Calculated properties

trigonal Cd2PbAs2 (P-3m1) / r2SCAN+rVV10 / spectral position of the reflectivity minimum 610 nm / R at the reflectance dip 53 %
cubic HoPt3 (Pm-3m) / DFT (r2SCAN) / spectral position of the reflectivity minimum 670 nm / R at the reflectance dip 44 %
tetragonal Ba5Ag4Zn (P4/mmm) / DFT (r2SCAN) / spectral position of the reflectivity minimum 620 nm / R at the reflectance dip 25 %
orthorhombic ThRuH3 (Cmcm) / DFT (r2SCAN) / spectral position of the reflectivity minimum 660 nm / R at the reflectance dip 37 %
orthorhombic Ca4PdAl3 (Pmm2) / DFT (r2SCAN) / spectral position of the reflectivity minimum 520 nm / R at the reflectance dip 57 %
monoclinic Ag5Br6 (C2/m) / r2SCAN+rVV10 / spectral position of the reflectivity minimum 710 nm / R at the reflectance dip 5 %
tetragonal Sc2MgTiO (P4/mmm) / DFT (r2SCAN) / spectral position of the reflectivity minimum 550 nm / R at the reflectance dip 44 %
monoclinic WMo4Al (C2/m) / DFT (r2SCAN) / spectral position of the reflectivity minimum 410 nm / R at the reflectance dip 56 %
cubic CaLa3P4 (Pm-3m) / r2SCAN+rVV10 / spectral position of the reflectivity minimum 620 nm / R at the reflectance dip 24 %
cubic LiMgAuSn (F-43m) / DFT (r2SCAN) / spectral position of the reflectivity minimum 740 nm / R at the reflectance dip 51 %
BaLaPd2Zn2 (P-3m1) / DFT (r2SCAN) / spectral position of the reflectivity minimum 420 nm / R at the reflectance dip 37 %
hexagonal Sc3IrIn3Sn2 (P-62m) / DFT (r2SCAN) / spectral position of the reflectivity minimum 570 nm / R at the reflectance dip 45 %
MAB phase Mo2AlB2 (Cmmm) / DFT (r2SCAN) / spectral position of the reflectivity minimum 600 nm / R at the reflectance dip 42 %
rhombohedral Ti5Os2 (R-3m) / DFT (r2SCAN) / spectral position of the reflectivity minimum 700 nm / R at the reflectance dip 48 %
rhombohedral Sc4RuPd2In (R-3m) / DFT (r2SCAN) / spectral position of the reflectivity minimum 610 nm / R at the reflectance dip 39 %
rhombohedral BaAgAuIn (R3m) / DFT (r2SCAN) / spectral position of the reflectivity minimum 420 nm / R at the reflectance dip 26 %
orthorhombic MoIrPt2 (Pmm2) / DFT (r2SCAN) / spectral position of the reflectivity minimum 720 nm / R at the reflectance dip 66 %
hexagonal Sc6AlBi2 (P-62m) / DFT (r2SCAN) / spectral position of the reflectivity minimum 500 nm / R at the reflectance dip 37 %
tetragonal Sr2Au3Ga4Al (P-4m2) / DFT (r2SCAN) / spectral position of the reflectivity minimum 690 nm / R at the reflectance dip 57 %
Ba2Au5Ga2 (P4/mmm) / DFT (r2SCAN) / spectral position of the reflectivity minimum 480 nm / R at the reflectance dip 43 %
cubic CuAgSb (F-43m) / DFT (r2SCAN) / spectral position of the reflectivity minimum 600 nm / R at the reflectance dip 8 %
tetragonal Ti6NbZn (P4/mmm) / DFT (r2SCAN) / spectral position of the reflectivity minimum 440 nm / R at the reflectance dip 48 %
orthorhombic Zr3Bi2Sb (Cmcm) / r2SCAN+rVV10 / spectral position of the reflectivity minimum 440 nm / R at the reflectance dip 45 %
rhombohedral Tl3InSn3S8 (R-3m) / r2SCAN+rVV10 / spectral position of the reflectivity minimum 510 nm / R at the reflectance dip 26 %